DFT results

At the LDA level, TiRh5 (space group Cmmm, #65) (+1% [001] uniaxial strain) shows a DOS near EF (about ±0.2 eV) of 1.053 states/eV per atom, a strain energy per atom of 1.223 meV per atom and a uniaxial stress σ (positive in tension) of 2.788 GPa. At the LDA level, PtVTe3S (space group P3m1) shows a magnetic moment of 0.25 μ_B/atom. At the PBEsol+U level, LaYV2O8 (space group I-4m2, #119) shows an electron effective mass m* of 1.16 mₑ. At the HSE06 level, In2Al3P5 (space group I-4m2) (at 3 GPa) shows a lowest ω_opt(Γ) (< 0 if imaginary) of 59.66 cm⁻¹.